{"compound": "rhombohedral BAl6P6As", "space_group": "No. 160", "method": "HLE16", "electron band mass [m_e]": 0.23}
{"compound": "trigonal PdCuSb2", "space_group": "No. 164", "method": "r²SCAN+SOC", "ΔE_f [eV atom⁻¹]": -0.21}
{"compound": "rock-salt InN", "space_group": "Fm-3m", "system": "+3% uniaxial strain along [110]", "method": "optB88-vdW", "calculated electronic band gap [eV]": 0.00, "experiment": "unstrained InN (P63mc): band gap = 0.7 eV (approximate)"}
{"compound": "tetragonal TaAu", "space_group": "No. 129", "method": "optB88-vdW", "average v_F [10⁵ m/s]": 4.979}
{"compound": "rhombohedral zinc tin phosphide", "space_group": "No. 160", "method": "DFT-r2SCAN", "atomic volume [Å³/atom]": 22.6}
{"compound": "triclinic ordered MgAs0.5P3.5", "space_group": "No. 1", "method": "DFT-HSE06", "calculated electronic band gap [eV]": 1.07}
{"compound": "tetragonal CdSnS2", "space_group": "No. 123", "method": "DFT-r2SCAN", "density of states N(E) averaged over approximately E_F ± 0.2 eV [states/eV per atom]": 0.149}
{"compound": "cubic trinickel silicide", "space_group": "No. 225", "method": "DFT-r2SCAN", "lowest ω_opt(Γ) (< 0 if imaginary) [cm⁻¹]": 200.7}